DFT results

r²SCAN gives Ge at an Ru site in a-Ru72B28 (avg. over sites) (remark: this method missed its lab check; a learned potential made the glass; some hops end in hardly any well; some hops don't start from their lowest state; some hops differ from the host atom's; only 2 sites gave a value; sites were chosen for an easy hop of the host's atom) an activation energy of the vacancy hop relative to Ru's own (barrier difference less binding) of -0.74 eV.